Within r2SCAN+rVV10, the titanium diboride (10-11)/rhombohedral gallium oxide (0001) interface (remark: this method failed a lab check: work of separation) is found to have a work of separation of 1.59 J/m².
the tellurium (10-10)/CaMg2Sb2 (10-11) interface was studied in r2SCAN+rVV10, where its work of separation equals 0.42 J/m², its shortest distance across equals 2.85 Å and its interface dipole equals 0.61 eV.